{"compound": "one Mn adatom at the triangular-microfaceted B step of the Au(111) surface", "method": "r²SCAN+rVV10", "remark": "this method missed its lab check on metal adatoms; probably depends on the cell's size; one such structure, met by chance", "E_ads (free-atom reference) after it has entered or rearranged the surface [eV]": -3.743}